Rb2SiH5F [I4mm] | HSEsol | calculated smallest direct gap 4.012 eV